Calculated properties

Formula & Case & Functional & Remark & N 1s XPS peak position on a binding-energy scale zeroed at the adsorbate-free surface's vacuum level and calibrated with one measured line [eV] & ΔBE(N 1s) vs. the substrate peak [eV] & ΔBE_initial(N 1s) vs. substrate peak [eV] & Core-hole screening contribution to the N 1s BE shift relative to the substrate signal [eV] \\
\hline
(0001) face of beta-Si$_3$N$_4$ bearing 6.0 NH$_2$ and 6.0 NH species per square nanometre & N atom (in ClH7HfN3Si; bonded to 2 H and Hf; accepting an H bond from N) of the adsorbed product of the step Hf-N-H* + SiH2Cl2 → Hf-N-SiH2Cl* + HCl (earlier: HfCl4 binds at N-H and loses Cl as HCl, then NH3 replaces the grafted group's Cl with NH2, releasing HCl (three times)), θ = 0.67 nm⁻² & r²SCAN ΔSCF on r²SCAN+rVV10 geometries & its lab check passed, but had no case like this; the product may have lower forms & 401.24 & 0.82 & 0.12 & 0.70 \\